Calculated properties

Crystal & Symmetry & System & measured & Theory & Remark & Result \\
\hline
trigonal ordered TiSe₁.₂Te₀.₈ & P-3m1 & - & - & DFT-r2SCAN & doubtful: it includes the strain energy of another functional's geometry & ΔHf -1.11 eV per atom \\
ramsdellite-type TiO₂ & - & - & TiO2 (anatase, I41/amd): band gap 3.21 eV (indirect) & DFT (LDA) & - & calculated band gap 2.45 eV \\
MgHg2Zn3Te6 & Pmm2 & at 3 GPa & - & DFT-HSE06 & - & average electron effective mass 0.11 m0 \\
tetragonal AgIn₆Sb & P4/mmm & - & - & BLYP & - & density of electronic states g(E) within roughly 0.2 eV on either side of the Fermi level 0.459 states/eV per atom \\
HfTiSe4 & P-1 & - & - & optB88-vdW & doubtful: the cells may differ in a second way, such as a distortion that only some of them made, so their differences needn't come from the stated change & calculated band gap 0.00 eV \\
orthorhombic Hf₂CN & Pmm2 & - & - & DFT (LDA) & - & density of electronic states g(E) within roughly 0.4 eV on either side of the Fermi level 0.204 states/eV per atom \\
LaCuSTe & R-3m & on the lattice of YCuSTe & - & DFT-PBEsol & - & calculated band gap 0.87 eV \\
rhombohedral Sc₃Y₂Ga₂N₇ & R3m & - & - & DFT-PBEsol & - & average electron effective mass 0.33 m0 \\
tetragonal LaCu₂Ga₂ & P4/nmm & - & - & DFT-r2SCAN & - & mass density 7.353 g/cm³; ⟨dNN⟩ 2.633 Å; unit-cell parameter a 4.279 Å; cell length c 10.00 Å; average distance from the Cu site to its first coordination shell 2.485 Å \\
orthorhombic CaGaF₅ & Immm & - & - & DFT-HSE06 & - & calculated band gap 8.40 eV \\
kesterite Cu₂ZnSnSe₄ & I-4 & +4.5% shear strain between [100] and [001] & - & DFT-PBEsol & - & strain energy 5.070 meV/atom; shear component of the stress tensor 1.599 GPa \\
Zr2Sn2S7Se & Cm & - & - & DFT-PBEsol & doubtful: the gap is so narrow that the bands may be inverted & average electron effective mass 0.52 m0 \\
rhombohedral CoCrF₆ & R-3 & - & - & SOGGA11 & - & magnetic moment per atom 0.12 μB per atom \\
hexagonal Ti₂Co₃Si & P6₃/mmc & - & - & DFT-HSE06 & - & calculated band gap 0.00 eV \\
monoclinic ZrSnS₄ & C2/m & - & - & r2SCAN+rVV10 & - & calculated min. direct gap 0.865 eV \\
hexagonal RhCo₃ & P-6m2 & +1% uniaxial strain along [0001] & - & DFT (LDA) & - & density of electronic states g(E) within roughly 0.2 eV on either side of the Fermi level 1.291 states/eV per atom; mean magnitude of the group velocity on the Fermi surface 2.633 10⁵ m/s; spin polarization P close to the Fermi level -7.10 %; highest spin magnetic moment among all atomic sites 1.654 Bohr magnetons \\